- K2LaNb5O15 (P4/mbm), -3.6% biaxial strain in the (001) plane, other dimensions held: AM05 hole mass (harmonic mean over directions) 2.609 m_e